orthorhombic perovskite zinc metagermanate | r2SCAN | elastic constant (C11) 433 GPa | elastic constant (C12) 153 GPa | elastic constant (C13) 162 GPa | elastic constant (C22) 372 GPa | elastic constant (C23) 135 GPa | elastic constant (C33) 396 GPa
tetragonal HfTiCo2Cu2Al2 (P-4m2, no. 115) | r2SCAN | elastic constant (C11) 277 GPa | elastic constant (C12) 58.3 GPa | elastic constant (C13) 116 GPa | elastic constant (C33) 227 GPa | elastic constant (C44) 109 GPa | elastic constant (C66) 57.6 GPa
triclinic AgFeV2O7 (P-1, no. 2) | r2SCAN+U | elastic constant (C24) -22.2 GPa | elastic constant (C25) -6.1 GPa | elastic constant (C26) 2.3 GPa | elastic constant (C34) 1.8 GPa | elastic constant (C35) -2.3 GPa | elastic constant (C36) 4.0 GPa
La2CuGaSe5 (Cmc21) | r2SCAN+rVV10 | elastic constant (C11) 127 GPa | elastic constant (C12) 34.8 GPa | elastic constant (C13) 38.7 GPa | elastic constant (C22) 81.2 GPa | elastic constant (C23) 34.9 GPa | elastic constant (C33) 88.0 GPa
tetragonal IrCu (P4/nmm, no. 129) | r2SCAN | elastic constant (C11) 411 GPa | elastic constant (C12) 181 GPa | elastic constant (C13) 193 GPa | elastic constant (C33) 259 GPa | elastic constant (C44) 145 GPa | elastic constant (C66) 140 GPa
Ge5Te4Se (C2/m) | r2SCAN+rVV10 | elastic constant (C44) 41.4 GPa | elastic constant (C55) 55.9 GPa | elastic constant (C66) 75.1 GPa | elastic constant (C15) -9.9 GPa | elastic constant (C25) -20.7 GPa | elastic constant (C35) 31.5 GPa
orthorhombic Sc2NiCuGa4 (Amm2, no. 38) | r2SCAN | elastic constant (C11) 180 GPa | elastic constant (C12) 101 GPa | elastic constant (C13) 59.8 GPa | elastic constant (C22) 213 GPa | elastic constant (C23) 51.5 GPa | elastic constant (C33) 215 GPa
orthorhombic rubidium orthophosphate (Pnma, no. 62) | r2SCAN | elastic constant (C11) 60.0 GPa | elastic constant (C12) 27.3 GPa | elastic constant (C13) 31.3 GPa | elastic constant (C22) 56.1 GPa | elastic constant (C23) 26.4 GPa | elastic constant (C33) 55.0 GPa